VW (space group R-3m) was studied in DFT-HSE06, where its calculated band gap Eg equals 0.00 eV.
ZrRuSi (space group P21/m) was studied in DFT-r2SCAN, where its calculated band gap Eg equals 0.00 eV. In experiments on ZrRuSi (Fe2P type, P-62m), the band gap is 0 eV (a metal, no gap).
Within vdW-DF3-opt2, TiPt2S2Se4 (space group P-3m1) ((0001)-plane biaxial strain: +2%) is found to have a calculated band gap Eg of 0.00 eV.
Cd7HgS6Se2 (space group P3m1) was studied in DFT-HSE06, where its calculated band gap Eg equals 1.19 eV.
Within rev-vdW-DF2, cadmium(II) selenide (space group P63/mmc) (remark: doubtful: the gap is so narrow that the bands may be crossed or inverted) is found to have a calculated band gap Eg of 0.09 eV. In the lab, CdSe (P63mc) shows a band gap of 1.7 eV (300 K).
CdI2-type nickel(IV) oxide (P-3m1 before relaxation) was studied in PBE0, where its calculated band gap Eg equals 3.03 eV.
YRu (space group P63/mmc) was studied in vdW-DF3-opt1, where its calculated band gap Eg equals 0.00 eV.
Within HSE06+D3(BJ), C4N5S3 (space group P-1) (uniaxially strained by -1% along [010]) is found to have a calculated band gap Eg of 0.00 eV.
Within rSCAN, Ca2SbH (space group P4/nmm) is found to have a calculated band gap Eg of 0.75 eV.
Within DFT-PBEsol, Hf4VC2N3 (space group I4mm) is found to have a calculated band gap Eg of 0.00 eV.
Within DFT-HSE06, CdMgZn3O5 (space group P1) (uniaxially strained by +2.4% along [010]) is found to have a calculated band gap Eg of 2.42 eV.
InGaTeS (space group Cm) (Cm ordering, 50% unlike pairs) was studied in DFT (LDA), where its calculated band gap Eg equals 0.33 eV.
Within r²SCAN+rVV10, Mg2AgAlTe4 (space group I-42m) (-1.5% (100) biaxial strain, out-of-plane dimension fixed) is found to have a calculated band gap Eg of 2.40 eV.
Ca2Au5Al2 (space group P4/mmm) (+1% (100) biaxial strain, out-of-plane dimension fixed) was studied in BLYP, where its calculated band gap Eg equals 0.00 eV.
Hf3Pt2NiAl3 (space group P-62m) (uniaxially strained by +2.4% along [0001]) was studied in DFT-PBEsol, where its calculated band gap Eg equals 0.00 eV.
Within SG4, Pb4Si7C (space group Pm) (in the unit cell of Sn4Si7C) is found to have a calculated band gap Eg of 0.00 eV.